Computed values

## HgC4N2H14Br4 [P21/c]
HSE06 results
theoretical smallest valence-to-conduction band separation at the same k-point: 2.80 eV
theoretical Eg^SOC: 2.59 eV